[SevenNet-l3i5 (machine-learned potential)] Hg7Se6Te [R3m, no. 160]: V/N = 31.8 Å³ per atom
[r²SCAN] CuMoO4-III [P-1], -1% biaxial strain in the (001) plane: total magnetic moment per atom = 0.17 Bohr magnetons per atom
[r²SCAN+D3(BJ)] Sc2GeI2 [R-3m, no. 166]: V/N = 28.2 Å³ per atom
[r²SCAN] As2Se3, atomically thin sheet: IP = 5.23 eV
[rev-vdW-DF2] NbMoSe4 [R3m, no. 160], under 2 GPa pressure: V/N = 20.2 Å³ per atom
[PET-OMat-S (machine-learned potential)] Ba6SbP5 [P31m, no. 157] (remark: without LO-TO splitting): highest phonon wavenumber at q = 0 (without LO–TO splitting) = 334 cm^-1
[r²SCAN] face-centered cubic Ru, (111) biaxial strain, ε_∥ = +1%, ε_⊥ = 0: mean distance to the closest neighbouring atom = 2.686 Å, shortest Ru–neighbor distance in the first coordination shell = 2.686 Å, longest Ru–X distance (X = first-shell neighbor) = 2.703 Å
[r²SCANh] ZnSiP2 [Pna21, no. 33], +1.5% [100] uniaxial strain, lateral dimensions fixed: calculated E_gap = 2.37 eV [lab value: unstrained ZnSiP2 (chalcopyrite, I-42d): band gap = 2.07 eV (298 K, pseudodirect, possibly indirect)]